First-principles data

formula	system	method	remark	shortest bond length Ru-Al [Å]	longest bond length Ru-Al [Å]	shortest bond length Ru-Ru [Å]	longest bond length Ru-Ru [Å]	bond length Ru-Cl (to the adsorbate) [Å]
clean RuAl(110)	surface Ru atom (bonded to 6 Al and 4 Ru, and to Cl of the adsorbate; 0.2 Å above the adsorbate-free surface's top heavy atom; one of 4 alike) beside intact adsorbed MoCl5, coverage 1.00 per nm²	r2SCAN+rVV10	at best metastable, as a reacted form is lower	2.55	2.71	2.99	3.12	2.37